## In4Se3S, freestanding sheet
vdW-DF-C09 results
remark: doubtful: the cell and its end members may not have kept one structure
mixing energy relative to isostructural InSe and InS sheets: 2.733 meV per atom